Calculated properties

Calculations on intact adsorbed SiMe3(NMe2) on bare GaN(10-10) (coverage 1.01 per nm²) with r2SCAN on r2SCAN+rVV10 geometries (remark: at best metastable, as a reacted form is lower) yield an E_vac(with adsorbate) − E_vac(without adsorbate) of -1.10 eV.